With HSE06 hybrid DFT, we obtain for lanthanum at the hafnium position (La$_{Hf}$) in ferroelectric orthorhombic hafnium(IV) oxide (charge 0, spin 1/2, about C1 symmetry, nucleus: O with 3 Hf at 2.04 to 2.14 Å, 4.55 Å from the atom with the most spin) (remark: a lower, rearranged state exists; the electron may be partly the host's own) an a$_{iso}$(¹⁷O) of -2.68 MHz, an axial component of the ¹⁷O hyperfine tensor, (A∥ − A$_{iso}$)/2 of -3.25 MHz, a ¹⁷O quadrupolar coupling constant C$_{Q}$ of 1.58 MHz, a quadrupolar asymmetry parameter η$_{Q}$ of 0.62, a ∫(ρ↑ − ρ↓) dV over the atom's Voronoi cell of 0.018 electrons and a l = 1 component of the spin population in the atom's PAW sphere of 0.016 electrons.

With DD-PBE0 on HSE06 geometries, we obtain for tungsten at the hafnium position (W$_{Hf}$) in HfZrO$_{4}$ (hafnium zirconate) in Pc (polar orthorhombic phase, Hf and Zr in alternate (001) planes, charge -2, spin 1, about C1 symmetry, nucleus: O with 1 Hf at 2.03 Å, 2 Zr at 2.08 to 2.81 Å and 1 W at 2.10 Å, 2.1 Å from the atom with the most spin) (remark: this charge is never the stable one) an a$_{iso}$(¹⁷O) of 2.38 MHz, an axial component of the ¹⁷O hyperfine tensor, (A∥ − A$_{iso}$)/2 of 2.44 MHz, a ¹⁷O quadrupolar coupling constant C$_{Q}$ of -2.46 MHz and a ∫(ρ↑ − ρ↓) dV over the atom's Voronoi cell of 0.072 electrons.